Computed values

| Compound | Case | Functional | Remark | Result | experiment |
|---|---|---|---|---|---|
| Ta2Si/c-BN (001) | - | r²SCAN with HSE06 band edges | this method failed its lab check | electron Schottky barrier 2.97 eV; hole Schottky barrier 2.81 eV | - |
| Ru (10-10)/Ba2ZnO3 (001) | - | r²SCAN+rVV10 with HSE06 band edges | this method failed a lab check: a barrier's change between two metals on one substrate | electron Schottky barrier 1.68 eV; hole Schottky barrier 2.79 eV | - |
| I4/mmm HfH2(101) on R-3m YOF(0001) | - | r²SCAN+rVV10 with HSE06 band edges | this method failed a lab check: a barrier's change between two metals on one substrate | electron Schottky barrier 1.90 eV; hole Schottky barrier 4.76 eV | - |
| ScRu/Ga2AsP (001) | - | r²SCAN with HSE06 band edges | this method failed its lab check | electron Schottky barrier 0.80 eV; hole Schottky barrier 1.01 eV | - |
| Si→Ga substitution at the PtSi(001)/Si(001) junction interface | 0.84 x 10^14 cm^-2 | r2SCAN | the Fermi level reaches a band edge; an idealized interface; this method failed its lab check | electron Schottky barrier height 0.74 eV; Schottky barrier height for holes 0.04 eV | - |
| Ag(111) on TiO2(001) (brookite structure) | - | r²SCAN+rVV10 with HSE06 band edges | - | electron Schottky barrier 0.58 eV | Ag on TiO2: Schottky barrier for electrons 0.9 eV (approximate, after annealing in air at 250 C for 1 h, I-V) |
| Pm-3m LuMg(100) on P41212 SiO2(001) | - | r²SCAN+rVV10 with HSE06 band edges | this method failed a lab check: a barrier's change between two metals on one substrate | electron Schottky barrier 1.93 eV; hole Schottky barrier 5.63 eV | - |
| P63/mmc Ti2AlC(0001) on Ia-3 Dy2O3(110) | - | r²SCAN+rVV10 with HSE06 band edges | this method failed a lab check: a barrier's change between two metals on one substrate; 4f levels left out | electron Schottky barrier 1.09 eV; hole Schottky barrier 4.40 eV | - |
| Pd2B/BP (110) | - | r²SCAN with HSE06 band edges | this method failed its lab check | electron Schottky barrier 1.11 eV; hole Schottky barrier 0.84 eV | - |
| SmRh (110)/SrCu2O2 (100) | - | r²SCAN+rVV10 with HSE06 band edges | this method failed a lab check: a barrier's change between two metals on one substrate; 4f levels left out | electron Schottky barrier 1.11 eV; hole Schottky barrier 1.98 eV | - |
| ScRh3 (110)/ScAuSn (110) | - | r²SCAN+rVV10 with HSE06 band edges | this method failed a lab check: a barrier's change between two metals on one substrate | electron Schottky barrier 0.33 eV; hole Schottky barrier -0.18 eV | - |
| Sr/CdTe (001) | - | r²SCAN with HSE06 band edges | this method failed a lab check: a barrier's change between two contacts on one III–V crystal; this method failed a lab check: a barrier's change between two nitrides or other such compounds on Si or Ge | electron Schottky barrier -0.47 eV; hole Schottky barrier 1.71 eV | - |
| PtCoO2 (0001)/Bi2Al4O9 (010) | - | r²SCAN+rVV10 with HSE06 band edges | this method failed a lab check: a barrier's change between two metals on one substrate | electron Schottky barrier 1.53 eV; hole Schottky barrier 2.33 eV | - |
| Pd(111) on SnO2(101) (rutile structure) | - | r²SCAN+rVV10 with HSE06 band edges | - | electron Schottky barrier 0.32 eV | - |
| NiAl(110) on CaF2(110) (fluorite structure) | - | r²SCAN+rVV10 with HSE06 band edges | - | electron Schottky barrier 3.54 eV | - |
| YRh5/Ge (001) | - | r²SCAN with HSE06 band edges | this method failed its lab check | electron Schottky barrier 0.56 eV; hole Schottky barrier 0.09 eV | - |